| compound | symmetry | case | theory | theoretical band gap E$_g$ [eV] |
|---|---|---|---|---|
| ordered Ba$_{0.75}$Sr$_{0.25}$Mg | P4/mmm | +3% uniaxial deformation along [001] | r²SCAN-L | 0.00 |
| Cs$_4$F$_3$Br | Pmmm | - | hybrid DFT (HSE06) | 5.74 |
| Hg$_2$PbTe$_3$ | P$\bar{3}$m1 | at 1 gigapascals | hybrid DFT (HSE06) | 0.00 |
| BSiSbN$_4$ | R3 | - | TM | 2.53 |